Computed values

Li2S·5H2O [Cmcm]
functional: hybrid DFT (HSE06)
computed direct gap E_g^dir: 5.38 eV
computed band gap including spin-orbit coupling: 5.36 eV

BaZnGa3 [I4mm]
functional: DFT (r2SCAN)
Ba 5p orbital occupancy per atom: 5.9
DOS-weighted average of E − E_F over occupied Ba 5p states: -13.38 eV
Zn 3d orbital occupancy per atom: 9.9
DOS-weighted average of E − E_F over occupied Zn 3d states: -7.41 eV
Ga 4s orbital occupancy per atom: 1.3
DOS-weighted average of E − E_F over occupied Ga 4s states: -5.93 eV

beta-Ca3N2
functional: DFT (r2SCAN)
rigidity modulus: 41.2 GPa
Young's modulus: 105 GPa
ν: 0.27
volumetric mass density: 2.72 g cm⁻³
bulk modulus under hydrostatic loading: 76.5 GPa
universal anisotropy: 0.11
observed: Ca3N2 (Ia-3): density 2.63 g/cm³ (288 to 298 K)

scandium zirconium tantalum nitride (Sc3Zr3TaN8) [R-3m, No. 166]
functional: DFT (r2SCAN)
average QTAIM charge of Sc: 1.85 e
average QTAIM charge of Zr: 2.20 e
average QTAIM charge of Ta: 2.51 e
average QTAIM charge of N: -1.83 e